DFT results

Q: What does PBEsol give for Ti2RhPtSi2 in P-6m2 (remark: without LO-TO splitting)?
A: The maximum zone-center phonon frequency (no LO-TO splitting) is 352 1/cm.